The neutral oxygen vacancy (V_O) in NiO in R-3m (28-atom simulation cell, Ni-rich chemical potentials) was studied in r2SCAN (remark: doubtful: it includes the strain energy of another functional's geometry), where its energy of formation equals 1.40 eV.